Calculated properties

- Pb2SnTiO6 in Amm2, +1% biaxial strain in the (001) plane, other dimensions held: DFT (PBEsol) calculated minimum direct band gap 2.149 eV
- Ti3Co2NiSi3 in Amm2, -3% strain applied along the [100] axis: DFT (PBE) calculated band-gap energy 0.00 eV
- CuCoAl2 in Fm-3m: DFT (PBEsol) E_form -0.38 eV per atom
- SrZrO2Te in P4/mmm: LDA (VWN) calculated band-gap energy 1.53 eV
- GeTiO3 in Pm-3m: DFT (PBEsol) lowest zone-center optical phonon frequency (negative if imaginary) -242.6 cm-1, mean clamped-ion dielectric constant 9.740, n_avg (long-wavelength limit, mean over directions) 3.121, signed birefringence (nε − nω) 0.000
- SnO2 (tin(IV) oxide), 2D sheet: DFT (PBE) electron affinity 5.72 eV
- IrSi (iridium monosilicide) in P213: PBEsol0 calculated band-gap energy 0.00 eV
- MnSbSe2I in C2/m, +1.5% biaxial strain in the (001) plane: DFT (PBE) largest local spin magnetic moment μ_spin 4.321 μB, elastic strain energy 2.293 meV atom⁻¹, mean in-plane stress σ∥ (positive = tensile) 0.876 GPa
- AuScZn2 in Fm-3m, in the AuAgZn2 lattice: PBE+SOC density of states N(E) averaged over approximately EF ± 0.2 eV 0.293 states/eV per atom, average electron speed at the Fermi level 6.286 10⁵ m/s
- Hf2Mo2C3 in R3m, +3% (11-20) biaxial strain: DFT (PBE) density of states N(E) averaged over approximately EF ± 0.2 eV 0.616 states/eV per atom, elastic strain energy 27.86 meV atom⁻¹, mean in-plane stress σ∥ (positive = tensile) 11.29 GPa
- WReSe4 in P-6m2: r²SCAN+rVV10 spin polarization near EF 74.50 %, largest local spin magnetic moment μ_spin 0.886 μB
- Sn2GeSiO8 in C2: DFT (PBEsol) minimum first-shell coordination distance d_min of O 1.639 Å, longest O–X distance (X = first-shell neighbor) 1.967 Å
- KScZr2O6 in Amm2: DFT (PBEsol) harmonic mean of the directional hole effective masses 1.798 m_e
- Mn6PtNi in P4/mmm: DFT (PBEsol) a 3.532 Å, unit-cell parameter c 7.037 Å, volumetric mass density 11.04 g/cm3, mean NN distance 2.448 Å
- Hf3O in R-3c: DFT (PBE) volume 17.4 A^3/atom
- Ta3NbC4 in C2/c: MACE-MPA-0 (machine-learned potential) volume 11.3 A^3/atom